DFT results

tetragonal K2 Mg2 P1 Sb1 (P4mm, No. 99) / r²SCAN+rVV10 / volume per atom: 27.9 Å^3/atom
tetragonal La1 O24 W8 (I4/mmm, No. 139) / r²SCAN+U / volume per atom: 13.6 Å^3/atom